When monoclinic Al6In2Sb7Sn (C2) (near configuration) is calculated with r2SCAN meta-GGA, the E_int of the pair (< 0 for attraction) is -0.032 eV.
We ran DFT (PBEsol) on Sr4Ta2PN5 (P1) (middle pair) and found that its E_int of the pair (< 0 for attraction) is -0.465 eV.
When monoclinic ClS5Se6Sn4Zr2 (Pm) (near configuration) is calculated with mBEEF (remark: doubtful: it includes the strain energy of another functional's geometry), the E_int of the pair (< 0 for attraction) is -0.081 eV.
We ran HSE06 hybrid DFT on orthorhombic Ga5GeHf6Ta4 (Amm2) (distant pair) (remark: doubtful: it includes the strain energy of another functional's geometry) and found that its E_int of the pair (< 0 for attraction) is 0.019 eV.
When triclinic C12Nb7P2Ta7V7 (P1) (middle one of the dopant pairs) is calculated with DFT (PBEsol) (remark: doubtful: the reference from which the result counts may be unsound), the E_int of the pair (< 0 for attraction) is -0.023 eV.
When trigonal Ir5MnSn6 (P-31m) (middle one of the dopant pairs) is calculated with MS2 (remark: doubtful: it includes the strain energy of another functional's geometry), the E_int of the pair (< 0 for attraction) is -0.276 eV.
When triclinic ClMo3Se7Ta (P1) (middle one of the dopant pairs) is calculated with r²SCAN+D3(BJ) (remark: doubtful: the cell, or its vacuum, may be too small for this result), the E_int of the pair (< 0 for attraction) is 0.486 eV.
When orthorhombic Be2Cd5GaSe8 (I222) (distant pair) is calculated with r2SCAN meta-GGA (remark: doubtful: the cell, or its vacuum, may be too small for this result), the E_int of the pair (< 0 for attraction) is -0.406 eV.
We ran HSE06 hybrid DFT on monoclinic Al4C5ClTa2Ti8 (Cm) (distant pair) (remark: doubtful: it includes the strain energy of another functional's geometry) and found that its E_int of the pair (< 0 for attraction) is 0.332 eV.
When monoclinic Cl9Cs4In2Se (Cm) (distant pair) is calculated with SCAN0 (remark: doubtful: it includes the strain energy of another functional's geometry), the E_int of the pair (< 0 for attraction) is -0.702 eV.
When orthorhombic Ba12P2Sr3Te13 (Fmm2) (near configuration) is calculated with DFT-LDA (remark: doubtful: it includes the strain energy of another functional's geometry), the E_int of the pair (< 0 for attraction) is 0.111 eV.
When triclinic FeNb8S9 (P1) (middle one of the dopant pairs) is calculated with DFT (PBEsol) (remark: doubtful: the cells may be in different spin or electronic states, so their differences needn't come from the stated change), the E_int of the pair (< 0 for attraction) is 0.175 eV.
When trigonal BrC9Si10 (P3m1) (middle one of the dopant pairs) is calculated with B1WC (remark: doubtful: it includes the strain energy of another functional's geometry), the E_int of the pair (< 0 for attraction) is -0.736 eV.
When orthorhombic AlPd2Pt13 (Amm2) (middle one of the dopant pairs) is calculated with MACE-MPA-0 (machine-learned potential), the E_int of the pair (< 0 for attraction) is 0.244 eV.
We ran PET-MAD-S 1.6 (machine-learned potential) on Cs7KCd4Pb4 (P1) (far pair) and found that its E_int of the pair (< 0 for attraction) is -0.011 eV.
We ran DFT-LDA on triclinic CuMg7Si4 (P-1) (near configuration) (remark: doubtful: it includes the strain energy of another functional's geometry) and found that its E_int of the pair (< 0 for attraction) is -0.154 eV.